Computed values

At the HSE06 level, a V_Ga× center in a sheet of GaBNP (32-atom simulation cell) shows a calculated widest gap near the Fermi level of 0.463 eV, a calculated gap between filled and empty levels of 0.291 eV and a largest spin moment on one atom of 0.374 μB.

At the HSEsol level, a S_O center (site 4 of 6) in P₂WO₈ [P1̄] (1/32 substitution) shows a calculated widest gap near the Fermi level of 2.984 eV and a calculated gap between filled and empty levels of 2.984 eV.

According to HSE12s, the scandium indium aluminum oxide ScIn₂AlO₆ [C2/m] has a calculated widest gap near the Fermi level of 3.693 eV and a calculated gap between filled and empty levels of 3.693 eV.

According to HSE06, a Ge_V center in hafnium vanadium oxide HfV₂O₇ [Pa3̄] (1/8 substitution) has a calculated widest gap near the Fermi level of 3.100 eV, a calculated gap between filled and empty levels of 1.067 eV, a net spin moment of the cell of 1 μB and a largest spin moment on one atom of 0.342 μB.

At the DD-PBE0 level, the magnesium gallium hafnium oxide MgGa₂HfO₆ [R3] shows a calculated widest gap near the Fermi level of 5.992 eV and a calculated gap between filled and empty levels of 5.992 eV.

According to HSEsol, a Cd_Te× center (next to 4 Cd) in Cd₅Zn₃Se₆Te₂ [R3m] (48-atom simulation cell) has a calculated widest gap near the Fermi level of 0.452 eV and a calculated gap between filled and empty levels of 0.452 eV.

According to r2SCAN-L, In substituting for Si in orthorhombic ZnSiN2 [Pna21] (1 in 8) has a calculated widest gap near the Fermi level of 2.877 eV and a calculated gap between filled and empty levels of 0.000 eV.

According to HSE06+SOC, Ag substituting for Ca in CaMgSc4O8 [R3m] (1 in 4) has a calculated widest gap near the Fermi level of 2.630 eV, a calculated gap between filled and empty levels of 1.905 eV, a net spin moment of the cell of 0.993 μB, a largest spin moment on one atom of 0.455 μB and a largest orbital moment on one atom, in size of 0.073 μB.